DFT results

N-on-O substitutional defect near the amorphous SiO₂/amorphous InGaZnO₄ heterointerface, 2.5 Å into the amorphous InGaZnO4 from interface 1, at a site bonded to 1 Ga + 1 In + 1 Zn; r2SCAN (remark: one site in one model; the glass itself may hold the carrier; includes a wider rearrangement of the stack; not converged with the cell's size; an unsure charge correction; its depth differs with its charge; the same calculation in HSE06 missed its lab check); transition level above valence band of amorphous InGaZnO4 (+5/+2) 0.78 eV